First-principles data

BeO4Y2 (space group Pnma); PBEsol; net magnetic moment 0.0 μB per atom
rock-salt MgSe (space group Fm-3m); r2SCAN; net magnetic moment 0.0 μB per atom
MnSiTa (space group P-62m); r2SCAN; net magnetic moment 0.0 μB per atom
AlMoSi (space group I4mm); r²SCAN+rVV10; net magnetic moment 0.0 μB per atom
N3Sc2Zr (space group Immm); r²SCAN+rVV10; net magnetic moment 0.0 μB per atom
La4Al3O10 (space group I4/mmm); PBEsol; net magnetic moment 0.0 μB per atom
K2O8V3 fresnoite; r2SCAN (remark: the magnetic order is undecided); net magnetic moment 0.1 μB per atom
Ge3Nd2Zn6 (space group P-62m); r2SCAN (remark: 4f moments left out); net magnetic moment 0.0 μB per atom
defect chalcopyrite CdGa2Te4; r²SCAN+rVV10; net magnetic moment 0.0 μB per atom
S2Sb2Te (space group R-3m); HSE06+D3; net magnetic moment 0.0 μB per atom
Cl5DyNa2 (space group Pnma); r²SCAN+rVV10 (remark: 4f moments left out); net magnetic moment 0.0 μB per atom
BaBiSe3 (space group P212121); r2SCAN; net magnetic moment 0.0 μB per atom
cryolite (AlF6Na3); r2SCAN; net magnetic moment 0.0 μB per atom
Cu2SSnTe2 (space group Imm2); PBEsol; net magnetic moment 0.0 μB per atom
alpha-As2BaZn2; HSE06; net magnetic moment 0.0 μB per atom
mullite-type Bi2Fe2Ga2O9; r²SCAN+U; net magnetic moment 0.0 μB per atom